When Ta₄Pt₅Ge₅ (I-4) is calculated with r2SCAN, the electron band mass is 0.58 m₀. When MgZnGeO₄ (P4₁22) is calculated with r2SCAN, the formation enthalpy is -2.14 eV per atom. We ran r2SCAN on Cu₂Zn₃ (Fdd2) and found that its optical reflectivity R at 450 nm is 70 %, its optical reflectivity R at 550 nm is 68 %, its optical reflectivity R at 633 nm is 66 % and its optical reflectivity R at 650 nm is 66 %. We ran r2SCAN on Ca₃Pd₄Sb₄ (Immm) and found that its ⟨ε_2^inter⟩ (800–2500 nm) is 16.